Relaxed structures from a DFT study of these cases:
- an O vacancy with added H near the interface of Al2O3 on 4H-SiC(0001)
- an O vacancy near the interface of Al2O3 on 4H-SiC(0001)

They can include metastable forms and reference structures, such as a clean host or a free molecule. Learned potentials proposed many of the starting structures, and made any amorphous part.

A periodic cell (Al50C75H5O80Si75, net moment 1 μB), relaxed in r2SCAN:
285
Lattice="11.0974 0 0 -0.4268 11.0892 0 0.2194 0.2714 24.2736" pbc="T T T"
C 8.184 0.762 0.122
C 10.34 3.036 0.189
C 7.333 3.719 0.193
C 4.294 4.41 0.166
C 6.492 6.628 0.215
C 0.451 8.174 0.197
C 8.688 8.88 0.248
C 5.59 9.597 0.169
C 0.063 0.05 0.301
C 5.188 1.488 0.307
C 1.301 5.193 0.333
C 3.438 7.484 0.276
C 2.6 10.446 0.278
C 2.226 2.302 0.369
C 9.47 5.949 0.404
Si 6.494 0.234 0.791
Si 8.621 2.489 0.767
Si 5.625 3.245 0.819
Si 4.75 6.161 0.751
Si 1.713 6.977 0.839
Si 6.9 8.372 0.771
Si 9.007 10.65 0.849
Si 0.471 1.805 0.867
Si 7.744 5.422 0.88
Si 3.932 9.179 0.891
Si 0.887 9.864 0.874
Si 3.505 1.043 0.97
Si 2.649 4.024 0.98
Si 10.715 4.703 1.007
Si 9.926 7.666 0.969
C 6.486 0.276 2.713
C 8.619 2.502 2.706
C 5.623 3.252 2.731
C 4.753 6.205 2.693
C 6.924 8.418 2.697
C 9.038 10.644 2.747
C 3.491 1.04 2.814
C 0.508 1.782 2.764
C 2.634 4.007 2.83
C 10.737 4.718 2.85
C 7.751 5.452 2.771
C 1.766 6.941 2.754
C 9.9 7.683 2.825
C 3.908 9.183 2.767
C 0.933 9.901 2.766
Si 6.912 2.012 3.341
Si 5.206 7.927 3.337
Si 1.774 0.539 3.397
Si 9.886 1.284 3.373
Si 3.933 2.775 3.409
Si 0.927 3.493 3.437
Si 9.018 4.218 3.405
Si 6.038 4.98 3.367
Si 3.065 5.742 3.395
Si 0.079 6.454 3.436
Si 8.18 7.184 3.385
Si 2.204 8.668 3.389
Si 10.318 9.418 3.396
Si 7.333 10.142 3.358
Si 4.362 10.892 3.392
C 5.206 7.937 5.25
C 1.783 0.548 5.289
C 9.893 1.293 5.276
C 6.908 2.026 5.254
C 3.929 2.776 5.293
C 0.935 3.502 5.317
C 9.034 4.24 5.296
C 6.047 4.992 5.272
C 3.069 5.738 5.293
C 0.083 6.461 5.319
C 8.187 7.2 5.281
C 2.213 8.676 5.286
C 10.324 9.426 5.284
C 7.336 10.152 5.261
C 4.352 10.899 5.279
Si 6.488 0.301 5.88
Si 3.498 1.049 5.89
Si 0.502 1.778 5.915
Si 8.607 2.521 5.901
Si 5.639 3.268 5.896
Si 2.647 4.009 5.913
Si 10.744 4.734 5.928
Si 7.757 5.48 5.905
Si 4.777 6.224 5.905
Si 1.789 6.958 5.929
Si 9.895 7.701 5.909
Si 6.909 8.431 5.891
Si 3.928 9.167 5.885
Si 0.933 9.909 5.903
Si 9.042 10.655 5.892
C 6.487 0.306 7.766
C 3.504 1.063 7.771
C 0.508 1.784 7.803
C 8.606 2.532 7.791
C 5.645 3.283 7.79
C 2.649 4.014 7.799
C 10.748 4.742 7.816
C 7.772 5.494 7.793
C 4.781 6.231 7.804
C 1.79 6.959 7.824
C 9.902 7.714 7.793
C 6.912 8.436 7.781
C 3.931 9.176 7.781
C 0.942 9.911 7.791
C 9.05 10.661 7.777
Si 8.192 0.8 8.392
Si 5.221 1.553 8.386
Si 2.219 2.292 8.411
Si 10.312 3.012 8.431
Si 7.347 3.787 8.44
Si 4.356 4.505 8.431
Si 1.361 5.228 8.444
Si 9.475 5.999 8.436
Si 6.494 6.714 8.438
Si 3.498 7.458 8.437
Si 0.506 8.192 8.442
Si 8.615 8.94 8.418
Si 5.644 9.67 8.4
Si 2.655 10.427 8.37
Si -0.337 11.143 8.418
C 8.188 0.8 10.267
C 5.23 1.57 10.27
C 2.226 2.305 10.314
C 10.295 3.005 10.323
C 4.352 4.506 10.335
C 1.36 5.216 10.344
C 9.495 6.032 10.315
C 6.5 6.716 10.329
C 8.609 8.957 10.298
C 5.653 9.673 10.307
C 2.661 10.466 10.254
C -0.323 11.132 10.319
C 7.351 3.817 10.362
C 3.487 7.467 10.363
C 0.519 8.2 10.359
Si 3.94 9.224 10.84
Si 6.49 0.314 10.886
Si 3.53 1.103 10.853
Si 0.509 1.787 10.902
Si 8.568 2.511 10.897
Si 5.65 3.288 10.919
Si 10.722 4.748 10.942
Si 0.992 9.921 10.899
Si 9.036 10.672 10.892
Si 2.648 4.015 10.95
Si 7.825 5.559 11.016
Si 4.8 6.235 10.957
Si 1.771 6.927 10.956
Si 9.887 7.762 10.973
Si 6.916 8.433 10.969
H 6.454 0.319 12.376
H 0.543 1.756 12.38
H 4.781 6.21 12.443
O 3.585 1.089 12.535
O 8.343 2.38 12.537
O 10.607 4.712 12.526
O 1.296 9.862 12.545
O 9.062 10.764 12.533
O 5.593 3.172 12.579
O 2.759 3.959 12.636
O 1.754 6.784 12.599
O 9.761 7.991 12.627
O 6.919 8.312 12.569
O 8.056 5.72 12.661
Al 2.903 10.492 13.193
Al 4.018 2.857 13.606
Al 8.081 7.465 13.587
Al 9.459 1.141 13.711
Al 9.305 4.328 13.658
Al 10.04 9.508 13.788
Al 6.875 2.488 13.863
Al 1.838 8.017 13.874
O 3.412 8.911 13.907
O 10.148 2.738 14.129
Al 2.445 5.174 14.057
O 10.423 11.204 14.402
O 7.865 1.027 14.576
O 5.225 2.027 14.644
O 7.711 3.893 14.583
O 8.603 8.958 14.643
O 0.368 8.7 14.728
O 1.84 2.018 14.834
O 3.888 4.314 14.763
O 2.622 6.739 14.868
O 2.585 10.903 14.867
O 9.695 5.429 15.03
Al 1.37 0.361 15.084
Al 0.449 2.957 15.125
O 1.067 4.61 15.054
O 7.519 6.879 15.23
Al 3.714 9.518 15.63
O 5.074 10.623 15.589
Al 7.856 5.215 15.785
Al 6.696 11.232 15.892
Al -0.002 5.587 16.12
Al 4.786 1.211 16.18
Al 8.079 8.413 16.26
Al 4.45 4.388 16.443
Al 2.782 7.121 16.576
Al 0.321 8.66 16.615
O 10.768 2.391 16.662
O 2.278 8.977 16.664
O 0.455 10.792 16.694
O 6.275 4.484 16.781
O 0.898 6.954 16.76
O 4.443 7.888 16.794
O 6.453 1.447 16.944
O 7.423 10.04 16.944
O 4.213 2.783 17.111
O 9.657 8.457 17.156
O 3.665 0.4 17.3
O 8.954 5.15 17.299
O 3.226 5.482 17.294
Al 11.185 1.025 17.729
Al 6.768 2.994 17.742
O 0.329 4.679 17.706
O 7.253 7.446 17.705
Al 9.981 3.601 17.845
Al 1.864 10.465 17.859
O 8.455 2.738 18.246
Al 5.565 7.767 18.161
Al 3.333 1.91 18.386
Al 8.638 6.539 18.374
Al 1.915 5.052 18.451
O 1.665 1.143 18.572
O 0.563 9.081 18.583
O 9.511 11.189 18.595
Al 7.117 10.295 18.722
O 5.523 9.463 18.855
Al 9.871 9.105 19.005
O 2.468 3.456 19.127
O 10.636 2.516 19.216
O 2.69 9.914 19.302
O 6.113 3.472 19.401
O 9.838 7.257 19.436
Al 9.069 1.471 19.473
O 5.35 6.453 19.505
O 7.336 0.784 19.612
O 4.588 1.154 19.571
O 8.139 9.228 19.64
Al 4.287 10.45 19.641
O 8.133 5.522 19.746
O 1.704 6.383 19.662
Al 1.757 8.386 19.826
Al 6.472 5.121 19.943
Al 1.124 2.659 19.987
Al 5.896 2.037 20.479
O 3.335 8.077 20.633
Al 9.458 6.264 20.917
O 10.184 9.697 20.917
Al 4.426 6.868 21.042
O 1.538 1.298 21.109
O 0.757 4.061 21.113
O 9.623 1.155 21.24
Al 1.532 5.734 21.383
Al 8.514 9.148 21.417
O 4.501 10.268 21.416
O 1.347 9.107 21.507
Al 10.738 11.324 21.504
O 3.447 5.436 21.591
O 4.464 2.542 21.656
O -0.038 6.81 21.717
O 8.308 7.355 21.735
O 7.223 2.321 21.798
O 6.478 5.128 21.782
O 5.734 7.846 21.846
O 9.302 4.638 21.973
Al 3.016 9.305 22.029
O 7.274 10.326 21.987
Al 3.028 1.418 22.116
Al 8.257 0.914 22.39
Al 7.695 3.936 22.495
Al 0.015 8.482 22.525
Al 5.744 9.566 22.47
Al 3.954 4.042 22.611
Al 6.891 6.758 22.562
Al 10.904 4.09 22.655
O 2.778 10.938 23.038
O 3.533 8.034 23.128
O 9.388 9.116 23.108
O 0.374 0.281 23.158
O 2.62 2.791 23.175
O 1.249 5.192 23.177
H 5.381 1.753 23.488
H 9.746 6.255 23.59

A periodic cell (Al50C75H5O80Si75, charge +2, net moment 1 μB), relaxed in r2SCAN:
285
Lattice="11.0974 0 0 -0.4268 11.0892 0 0.2194 0.2714 24.2736" pbc="T T T"
C 8.174 0.784 0.121
C 10.322 3.065 0.218
C 7.311 3.733 0.208
C 4.279 4.424 0.169
C 6.48 6.643 0.22
C 0.437 8.192 0.21
C 5.582 9.615 0.175
C 0.055 0.077 0.291
C 5.172 1.503 0.31
C 3.424 7.498 0.271
C 8.677 8.901 0.252
C 2.584 10.463 0.287
C 2.21 2.322 0.374
C 1.289 5.22 0.369
C 9.459 5.965 0.421
Si 6.483 0.252 0.796
Si 8.604 2.508 0.783
Si 5.606 3.257 0.832
Si 4.737 6.175 0.755
Si 6.89 8.387 0.777
Si 8.998 10.669 0.847
Si 0.457 1.827 0.877
Si 7.729 5.436 0.891
Si 1.703 6.999 0.861
Si 3.921 9.192 0.893
Si 0.872 9.883 0.881
Si 3.491 1.059 0.977
Si 2.637 4.041 0.994
Si 10.704 4.725 1.045
Si 9.912 7.684 0.982
C 6.475 0.283 2.722
C 8.606 2.509 2.721
C 5.608 3.256 2.745
C 4.741 6.212 2.702
C 6.913 8.426 2.707
C 3.48 1.045 2.825
C 0.499 1.79 2.775
C 2.625 4.012 2.844
C 7.739 5.458 2.782
C 1.758 6.954 2.774
C 9.888 7.692 2.838
C 3.898 9.19 2.773
C 0.923 9.911 2.776
C 9.031 10.654 2.75
C 10.726 4.727 2.878
Si 5.194 7.934 3.345
Si 1.764 0.545 3.41
Si 9.879 1.29 3.381
Si 6.9 2.016 3.352
Si 3.921 2.776 3.425
Si 9.005 4.223 3.418
Si 6.026 4.983 3.374
Si 3.055 5.745 3.407
Si 8.168 7.19 3.393
Si 2.197 8.677 3.404
Si 10.309 9.426 3.406
Si 7.325 10.149 3.362
Si 4.351 10.896 3.401
Si 0.919 3.498 3.452
Si 0.07 6.463 3.451
C 1.776 0.542 5.307
C 9.889 1.289 5.289
C 6.9 2.019 5.272
C 3.918 2.764 5.315
C 0.929 3.496 5.334
C 9.026 4.236 5.308
C 6.037 4.985 5.281
C 3.06 5.728 5.308
C 0.077 6.458 5.332
C 8.176 7.198 5.294
C 5.195 7.936 5.269
C 2.21 8.675 5.311
C 10.32 9.423 5.298
C 7.329 10.15 5.274
C 4.343 10.894 5.3
Si 6.479 0.293 5.889
Si 3.485 1.037 5.915
Si 0.499 1.772 5.931
Si 8.604 2.516 5.904
Si 5.63 3.261 5.902
Si 2.638 3.998 5.931
Si 10.739 4.73 5.935
Si 7.749 5.473 5.905
Si 4.767 6.216 5.911
Si 1.784 6.95 5.938
Si 9.889 7.695 5.912
Si 6.899 8.428 5.895
Si 3.922 9.167 5.913
Si 0.928 9.905 5.923
Si 9.039 10.651 5.896
C 6.48 0.291 7.804
C 3.49 1.035 7.813
C 0.51 1.768 7.828
C 8.607 2.52 7.799
C 5.639 3.265 7.801
C 2.643 3.991 7.827
C 10.747 4.729 7.826
C 7.767 5.477 7.793
C 4.772 6.215 7.812
C 1.789 6.943 7.831
C 9.897 7.695 7.796
C 6.906 8.423 7.809
C 3.93 9.17 7.848
C 0.938 9.894 7.817
C 9.045 10.648 7.788
Si 8.197 0.794 8.387
Si 5.198 1.544 8.395
Si 10.317 2.999 8.435
Si 7.344 3.77 8.434
Si 4.351 4.489 8.435
Si 9.47 5.978 8.435
Si 6.486 6.682 8.427
Si 0.502 8.167 8.446
Si 8.624 8.922 8.411
Si 5.65 9.655 8.393
Si 2.629 10.408 8.449
Si -0.341 11.125 8.433
Si 2.219 2.268 8.452
Si 1.359 5.215 8.455
Si 3.491 7.433 8.457
C 8.192 0.797 10.276
C 5.187 1.577 10.29
C 10.306 2.986 10.329
C 4.351 4.489 10.342
C 9.486 5.993 10.315
C 6.493 6.658 10.316
C 0.506 8.151 10.35
C 8.615 8.928 10.293
C 10.751 11.106 10.329
C 2.232 2.266 10.385
C 7.352 3.787 10.358
C 1.362 5.195 10.365
C 3.477 7.432 10.369
C 5.608 9.65 10.422
C 2.618 10.417 10.364
Si 6.487 0.407 10.84
Si 0.499 1.753 10.921
Si 8.592 2.516 10.896
Si 5.654 3.294 10.916
Si 10.728 4.726 10.946
Si 6.996 8.301 10.942
Si 9.026 10.649 10.896
Si 3.517 1.044 10.963
Si 2.651 3.997 10.96
Si 7.83 5.51 11.026
Si 4.787 6.212 10.959
Si 1.763 6.905 10.975
Si 9.891 7.707 10.973
Si 3.84 9.152 10.953
Si 0.911 9.862 10.972
H 5.889 9.698 11.522
H 0.514 1.701 12.398
H 4.784 6.193 12.449
O 8.411 2.429 12.549
O 10.635 4.705 12.533
O 6.924 8.264 12.543
O 9.02 10.743 12.529
O 3.754 1.09 12.648
O 5.649 3.208 12.595
O 2.805 4.023 12.649
O 1.793 6.852 12.645
O 9.725 7.909 12.624
O 3.875 9.282 12.586
O 0.876 9.646 12.617
O 8.033 5.681 12.664
Al 4.076 3.021 13.598
Al 8.098 7.42 13.576
Al 3.9 10.724 13.582
Al 9.507 1.108 13.71
Al 9.396 4.231 13.681
Al 10.055 9.465 13.719
Al 6.934 2.524 13.828
Al 1.765 8.385 13.775
Al 2.507 5.433 13.964
O 10.287 2.674 14.125
O 10.4 11.151 14.4
O 7.845 1.033 14.507
O 7.786 3.85 14.619
O 8.588 8.939 14.608
O 2.561 10.08 14.608
O 5.174 2.064 14.662
O 3.939 4.474 14.754
O 2.76 7.1 14.765
O 0.307 8.731 14.825
O 1.991 1.689 14.853
Al 0.987 11.099 14.924
O 1.239 4.568 14.987
O 9.767 5.347 15.05
O 5.046 10.504 15.037
Al 0.669 2.825 15.062
O 7.562 6.837 15.23
Al 6.611 11.2 15.74
Al 7.93 5.192 15.782
Al 0.117 5.52 16.031
Al 3.782 9.617 16.104
Al 8.073 8.403 16.232
Al 4.713 1.45 16.256
Al 4.44 4.454 16.456
Al 2.787 7.19 16.532
O 10.913 2.414 16.618
O 0.517 10.721 16.639
O 0.937 6.917 16.691
Al 0.295 8.63 16.674
O 6.24 4.406 16.765
O 4.494 8.027 16.817
O 6.382 1.403 16.875
O 2.265 8.917 16.857
O 7.276 10.03 16.862
O 3.433 11.161 16.968
O 4.032 2.828 17.149
O 9.624 8.465 17.169
O 8.911 5.114 17.325
O 3.236 5.57 17.29
Al 0.187 1.013 17.63
Al 6.831 2.961 17.724
O 0.346 4.703 17.664
O 7.242 7.45 17.703
Al 10.025 3.591 17.769
Al 1.878 10.488 17.853
O 8.515 2.665 18.119
Al 5.588 7.791 18.222
O 1.839 1.138 18.366
Al 1.869 5.186 18.45
Al 8.632 6.535 18.372
O 9.596 11.214 18.534
Al 3.271 2.151 18.603
O 0.535 9.093 18.61
Al 7.079 10.329 18.673
O 5.497 9.502 18.87
Al 9.853 9.13 19.012
O 10.665 2.55 19.183
O 2.376 3.582 19.231
O 2.661 10.024 19.333
Al 9.115 1.46 19.415
O 6.131 3.477 19.363
O 9.807 7.278 19.442
O 7.337 0.829 19.538
O 4.588 1.197 19.459
O 5.325 6.476 19.52
O 8.123 9.3 19.608
O 1.672 6.464 19.692
Al 4.274 10.478 19.685
O 8.111 5.538 19.756
Al 1.747 8.444 19.835
Al 6.453 5.138 19.949
Al 1.006 2.841 20.123
Al 5.898 2.057 20.463
O 3.357 8.161 20.6
Al 9.419 6.301 20.93
O 10.166 9.736 20.907
O 1.512 1.368 21.037
Al 4.394 6.917 21.077
O 9.608 1.189 21.201
O 0.644 4.192 21.171
Al 1.49 5.821 21.436
Al 8.496 9.193 21.407
O 4.495 10.345 21.441
Al 11.143 0.27 21.491
O 1.335 9.12 21.519
O 4.411 2.557 21.597
O 3.404 5.48 21.6
O 11.014 6.852 21.744
O 8.269 7.408 21.72
O 7.194 2.346 21.787
O 6.43 5.153 21.783
O 5.715 7.894 21.853
O 9.235 4.699 22.009
Al 3.002 9.343 22.049
O 7.261 10.377 21.966
Al 2.974 1.442 22.13
Al 8.253 0.956 22.386
Al 7.646 3.964 22.514
Al -0.005 8.513 22.549
Al 5.745 9.614 22.482
Al 3.933 4.071 22.609
Al 6.868 6.793 22.566
Al 10.827 4.203 22.731
O 2.745 10.963 23.04
O 0.39 0.359 23.14
O 3.501 8.033 23.114
O 9.377 9.157 23.106
O 2.599 2.824 23.173
O 1.221 5.25 23.215
H 5.365 1.765 23.489
H 9.73 6.285 23.607

A periodic cell (Al50C75H5O80Si75, charge +3), relaxed in r2SCAN:
285
Lattice="11.0974 0 0 -0.4268 11.0892 0 0.2194 0.2714 24.2736" pbc="T T T"
C 8.175 0.784 0.124
C 10.322 3.064 0.219
C 7.312 3.733 0.209
C 4.281 4.424 0.171
C 6.481 6.644 0.221
C 0.438 8.192 0.208
C 5.583 9.616 0.179
C 0.055 0.076 0.293
C 5.174 1.503 0.314
C 3.425 7.5 0.274
C 8.677 8.9 0.255
C 2.585 10.463 0.288
C 2.212 2.322 0.375
C 1.29 5.218 0.366
C 9.461 5.964 0.42
Si 6.484 0.251 0.793
Si 8.605 2.508 0.78
Si 5.609 3.257 0.829
Si 4.738 6.175 0.752
Si 6.891 8.388 0.775
Si 8.998 10.669 0.846
Si 0.458 1.827 0.873
Si 7.731 5.437 0.885
Si 1.703 6.998 0.856
Si 3.923 9.194 0.893
Si 0.873 9.882 0.877
Si 3.492 1.059 0.977
Si 2.638 4.041 0.991
Si 10.707 4.725 1.04
Si 9.915 7.683 0.977
C 6.478 0.285 2.728
C 8.609 2.509 2.725
C 5.613 3.256 2.749
C 4.744 6.213 2.702
C 6.916 8.427 2.712
C 3.484 1.044 2.83
C 0.503 1.791 2.774
C 2.628 4.012 2.843
C 7.742 5.46 2.779
C 1.762 6.953 2.773
C 9.893 7.69 2.837
C 3.901 9.192 2.779
C 0.926 9.91 2.775
C 9.033 10.653 2.756
C 10.731 4.727 2.876
Si 6.904 2.016 3.347
Si 5.197 7.932 3.34
Si 1.765 0.544 3.403
Si 9.885 1.291 3.375
Si 3.923 2.779 3.419
Si 0.923 3.498 3.447
Si 9.011 4.226 3.41
Si 6.03 4.987 3.367
Si 3.058 5.745 3.403
Si 0.075 6.462 3.446
Si 8.174 7.19 3.385
Si 2.199 8.676 3.398
Si 10.315 9.423 3.398
Si 7.328 10.151 3.359
Si 4.357 10.898 3.399
C 1.778 0.54 5.303
C 9.897 1.29 5.285
C 6.906 2.021 5.287
C 3.922 2.766 5.313
C 0.934 3.496 5.334
C 9.034 4.242 5.302
C 6.044 4.99 5.277
C 3.066 5.728 5.308
C 0.084 6.458 5.331
C 8.185 7.198 5.291
C 5.2 7.935 5.268
C 2.215 8.673 5.309
C 10.329 9.418 5.292
C 7.332 10.154 5.292
C 4.353 10.896 5.319
Si 6.487 0.301 5.877
Si 3.479 1.041 5.902
Si 0.506 1.773 5.928
Si 8.62 2.526 5.888
Si 5.631 3.273 5.888
Si 2.641 3.999 5.929
Si 10.747 4.731 5.932
Si 7.756 5.474 5.899
Si 4.77 6.215 5.907
Si 1.789 6.948 5.936
Si 9.898 7.693 5.908
Si 6.907 8.419 5.88
Si 3.923 9.159 5.898
Si 0.934 9.903 5.918
Si 9.058 10.648 5.88
C 3.475 1.033 7.799
C 0.514 1.767 7.83
C 8.627 2.539 7.779
C 5.644 3.285 7.786
C 2.648 3.99 7.829
C 10.757 4.731 7.827
C 7.775 5.476 7.791
C 4.779 6.217 7.813
C 1.796 6.941 7.833
C 9.905 7.693 7.795
C 6.922 8.411 7.801
C 3.927 9.163 7.842
C 0.949 9.889 7.816
C 9.075 10.634 7.768
C 6.49 0.302 7.923
Si 8.305 0.818 8.342
Si 5.642 9.597 8.321
Si 5.133 1.612 8.359
Si 10.334 3.008 8.441
Si 7.355 3.774 8.431
Si 4.35 4.499 8.438
Si 9.479 5.977 8.438
Si 6.493 6.67 8.434
Si 8.639 8.916 8.413
Si -0.318 11.12 8.437
Si 2.214 2.273 8.459
Si 1.366 5.215 8.46
Si 3.492 7.422 8.465
Si 0.509 8.162 8.451
Si 2.631 10.404 8.452
Si 6.503 0.361 10.11
C 8.236 0.795 10.229
C 5.189 1.577 10.266
C 10.311 2.979 10.337
C 4.363 4.478 10.344
C 9.494 5.989 10.316
C 6.501 6.658 10.319
C 8.617 8.921 10.291
C 10.762 11.098 10.333
C 2.248 2.254 10.393
C 7.362 3.781 10.351
C 1.372 5.188 10.369
C 3.49 7.428 10.376
C 0.511 8.143 10.352
C 5.633 9.65 10.438
C 2.632 10.404 10.362
Si 0.509 1.745 10.931
Si 8.59 2.508 10.901
Si 5.672 3.286 10.918
Si 9.036 10.633 10.895
Si 3.532 1.022 10.969
Si 2.661 3.99 10.969
Si 10.735 4.723 10.952
Si 7.838 5.511 11.028
Si 4.799 6.204 10.967
Si 1.769 6.9 10.984
Si 9.894 7.703 10.981
Si 6.989 8.31 10.955
Si 3.857 9.146 10.968
Si 0.92 9.85 10.98
H 5.934 9.952 11.476
H 0.525 1.691 12.407
O 8.376 2.374 12.536
O 10.641 4.712 12.537
H 4.798 6.182 12.455
O 6.913 8.262 12.549
O 8.993 10.742 12.52
O 3.809 1.054 12.636
O 5.658 3.195 12.589
O 9.716 7.912 12.628
O 3.921 9.288 12.588
O 0.891 9.634 12.619
O 2.816 4.022 12.654
O 8.036 5.676 12.664
O 1.789 6.847 12.65
Al 4.098 3.062 13.614
Al 8.079 7.416 13.587
Al 3.849 10.696 13.611
Al 9.485 1.109 13.706
Al 9.407 4.261 13.7
Al 10.023 9.459 13.739
Al 6.935 2.534 13.85
Al 1.726 8.367 13.8
Al 2.495 5.435 13.981
O 10.27 2.677 14.11
O 10.376 11.147 14.391
O 7.818 1.022 14.501
O 7.796 3.858 14.616
O 8.558 8.937 14.613
O 2.526 10.056 14.618
O 5.179 2.093 14.673
O 1.971 1.678 14.838
O 3.942 4.498 14.761
O 2.735 7.099 14.777
O 0.272 8.725 14.835
Al 0.959 11.094 14.936
O 1.229 4.562 14.991
O 5.019 10.518 15.04
Al 0.654 2.819 15.058
O 9.767 5.369 15.058
O 7.543 6.829 15.232
Al 6.595 11.197 15.75
Al 7.912 5.191 15.799
Al 0.113 5.518 16.047
Al 3.77 9.615 16.127
Al 8.054 8.397 16.242
Al 4.707 1.454 16.259
Al 4.439 4.461 16.469
Al 2.775 7.191 16.546
O 10.895 2.412 16.61
O 0.496 10.723 16.647
O 0.927 6.917 16.704
Al 0.277 8.626 16.692
O 6.243 4.403 16.764
O 4.483 8.028 16.823
O 6.375 1.403 16.879
O 2.25 8.919 16.867
O 7.259 10.024 16.867
O 3.416 11.168 16.967
O 4.026 2.833 17.149
O 9.607 8.458 17.176
O 8.909 5.113 17.329
O 3.23 5.572 17.297
Al 0.171 1.024 17.645
Al 6.826 2.958 17.735
O 0.345 4.696 17.672
O 7.23 7.442 17.706
Al 10.019 3.59 17.773
Al 1.859 10.492 17.861
O 8.509 2.664 18.129
Al 5.579 7.79 18.23
O 1.83 1.142 18.369
Al 8.629 6.538 18.376
Al 1.866 5.183 18.46
O 9.579 11.207 18.538
Al 3.267 2.151 18.605
O 0.522 9.096 18.614
Al 7.069 10.327 18.681
O 5.486 9.502 18.872
Al 9.841 9.133 19.021
O 10.67 2.532 19.173
O 2.375 3.581 19.237
O 2.652 10.025 19.335
Al 9.106 1.455 19.421
O 6.124 3.477 19.366
O 9.803 7.28 19.448
O 7.328 0.83 19.544
O 4.582 1.197 19.46
O 5.318 6.474 19.523
O 8.11 9.295 19.614
O 1.669 6.465 19.695
Al 4.264 10.479 19.688
O 8.107 5.539 19.759
Al 1.739 8.445 19.838
Al 6.448 5.138 19.953
Al 1.004 2.835 20.123
Al 5.894 2.055 20.465
O 3.35 8.163 20.604
Al 9.416 6.301 20.933
O 10.157 9.734 20.912
O 1.511 1.365 21.041
Al 4.388 6.917 21.076
O 9.607 1.19 21.204
O 0.638 4.188 21.168
Al 1.486 5.819 21.436
Al 8.488 9.191 21.412
O 4.489 10.348 21.443
Al 11.142 0.268 21.493
O 1.329 9.127 21.521
O 4.412 2.556 21.6
O 3.401 5.481 21.605
O 11.012 6.851 21.747
O 8.267 7.406 21.727
O 7.191 2.345 21.791
O 6.425 5.152 21.787
O 5.71 7.894 21.855
O 9.232 4.697 22.011
Al 2.996 9.345 22.05
O 7.257 10.377 21.972
Al 2.975 1.442 22.129
Al 8.251 0.956 22.386
Al 7.644 3.963 22.512
Al -0.01 8.514 22.545
Al 5.739 9.613 22.481
Al 3.936 4.071 22.606
Al 6.864 6.792 22.565
Al 10.824 4.199 22.728
O 2.744 10.965 23.045
O 0.384 0.358 23.143
O 3.502 8.042 23.119
O 9.374 9.157 23.111
O 2.602 2.822 23.176
O 1.219 5.245 23.215
H 5.365 1.765 23.493
H 9.734 6.285 23.606
